Computed values

According to DFT-r2SCAN, LiVCoAl in F-43m (-2.4% biaxial strain in the (001) plane) has a theoretical band gap Eg of 0.32 eV. At the DFT-r2SCAN level, Sr4As2O in I4mm shows a theoretical band gap Eg of 1.56 eV. At the DFT-PBEsol level, B3P2N in P3m1 shows a theoretical band gap Eg of 0.28 eV. At the PBE0 level, ordered In0.4Ga0.6As0.8Sb0.2 in R3m shows a theoretical band gap Eg of 0.71 eV. At the r2SCAN+D3(BJ) level, ordered Ba0.375Sr0.625Si2 in Pm shows a theoretical band gap Eg of 0.94 eV. According to DFT-r2SCAN, MgZnTiSnO6 in R3 has a theoretical band gap Eg of 3.30 eV. At the DFT-HSE06 level, MgTiPtZn in F-43m shows a theoretical band gap Eg of 0.00 eV. According to DFT (LDA), ilmenite-type MgSnO3 in R-3 has a theoretical band gap Eg of 2.90 eV. In the lab, MgSnO3 (phase not stated) shows an optical gap of 3.38 eV (film, direct allowed, spray-deposited from 1:1 Mg:Sn solution, annealed at 500 C, Tauc plot).